| crystal | space group | functional | ΔE_f [eV/atom] |
|---|---|---|---|
| KCoGa6 | P4/mmm | r2SCAN+rVV10 | -0.12 |
| orthorhombic BaCu2O4 | Pnma | GGA-PBEsol | -1.28 |